Computed values

Crystal	Space group	System	Method	Remark	Result
ZrFeCoGa	F-43m	-	PBEsol	-	elastic modulus C44 99.86 GPa; Voigt-Reuss-Hill Poisson ratio ν_VRH 0.283; polycrystalline P-wave velocity 6.096 km/s; polycrystalline shear wave velocity 3.352 km/s; Θ_D (elastic) 470.5 K
TiPdNiAl	P-6m2	-2% biaxial strain parallel to (10-10)	vdW-DF2	doubtful: the differences between the cells may be largely numerical noise or rounding	electronic DOS in a window of about ±0.2 eV centered on the Fermi energy 0.770 states/eV per atom
Sn2Pb7Si	Cm	pressurized to 2 GPa	r2SCAN+rVV10	-	calculated energy band gap 0.00 eV
Ba2TaO4	I4/mmm	-	r2SCAN+rVV10	-	ΔE_f -3.12 eV/atom